DFT results

With r2SCAN, we obtain for a sheet of InGaSe2 in R3m (4 layers) (remark: doubtful) an electron affinity of 5.10 eV.

Calculations on a 2D slab of Sn2SSe3 in Pc (1 layer) with HSE06@PBE yield a computed band gap of 1.62 eV.

Calculations on LuAlO3 in I4/mcm with PBE yield a density of 8.196 g/cm³, a mean distance to the nearest neighbour of 1.967 Å, a lattice constant a of 5.223 Å, a lattice constant c of 7.425 Å and a mean distance from Lu to its 12 nearest neighbours of 2.631 Å. In experiments on LuAlO3 (perovskite, Pnma), the density is 8.34 g/cm³ (single crystal).

With PBEsol, we obtain for the (100) surface of InGa4 in P4/nbm (11.4 Å film) a mean distance to the nearest neighbour of 2.684 Å, a distance between the film's outermost nuclei of 9.703 Å and a shortest distance between two atoms of 2.636 Å.

Calculations on SnGeSeTe in Cm with r2SCAN yield a volume of 28.3 Å³/atom.

With LDA, we obtain for PbSO3 in Pnma (remark: doubtful: it includes the strain energy of another functional's geometry) an energy of formation of -1.49 eV/atom. In experiments on it, the formation enthalpy is -657 kJ/mol (298.15 K).

With PBE, we obtain for a substitutional zinc impurity at the aluminum site in alpha-RbAlF4 in P4/mbm (1 in 4) a lattice constant a of 5.296 Å, a lattice constant c of 6.363 Å, a mean distance from the doped site to its 6 nearest neighbours of 1.966 Å and a change in volume per atom of 2.276 %.

Calculations on a sheet of In2TeSe in Cm (2 layers) with PET-MAD-S 1.6+D3(BJ) (machine-learned potential) yield a cleavage energy of 0.29 J/m2.

Calculations on Sb2Se2S in Pnma with PBE+D3(BJ) yield a volume of 25.5 Å³/atom.

Calculations on Pt4GeSi3 in Pm with r2SCAN (remark: doubtful: the average over energy may be far from the value at the Fermi level itself, and can even change the other way) yield a density of states within about 0.4 eV of the Fermi level of 0.242 states/eV per atom.

With r2SCAN, we obtain for a 2D slab of VS2 in P-3m1 (1 layer) a density of states within about 0.2 eV of the Fermi level of 0.750 states/eV per atom.

Calculations on Zr2SnSiO8 in P-1 with PBEsol yield a volume of 11.2 Å³/atom.

Calculations on a neutral Cu vacancy in Mg3CuO4 in Pm-3m (32-atom cell, from the pure elements) with AM05 (remark: doubtful: it includes the strain energy of another functional's geometry) yield a defect formation energy of 0.45 eV.

With LDA, we obtain for ScInN2 in Pmmn a static permittivity of 40.2.

With PBE, we obtain for a substitutional silver impurity at the copper site in TiCuAl4 in I-4m2 (1 in 4) a density of states within about 0.4 eV of the Fermi level of 0.458 states/eV per atom.

Calculations on the (110) surface of rock-salt LiCl (14.3 Å film) with HSE06+D3(BJ) yield an electron affinity of 1.28 eV.